At the PET-OMat-S (machine-learned potential) level, Au4N3Cl3 (space group C2) shows a mean atomic volume of 19.9 Å3/atom.
According to LDA, ordered Ga0.5Al0.5P (space group P-4m2) (at a pressure of 4.5 GPa) has a mean atomic volume of 19.0 Å3/atom.